Calculated properties

- InGaZnO4 in a low-density amorphous state at 4.75 g/cm³, O atom (bonded to 2 In and 2 Zn; 3.92 Å from the defect) at interstitial H (charge -1; as a hydroxyl; nearest metals Zn at 2.5 Å, In at 2.9 Å, Ga at 3.3 Å, Ga at 3.4 Å and Zn at 3.6 Å): r²SCAN (remark: such values missed their lab check; a learned potential made the glass; it may ionize in a larger cell; metals trap two of the electrons, and in HSE06 such forms are almost never as stable as charge +1) C_Q(¹⁷O) -2.63 MHz, quadrupole asymmetry parameter η 0.81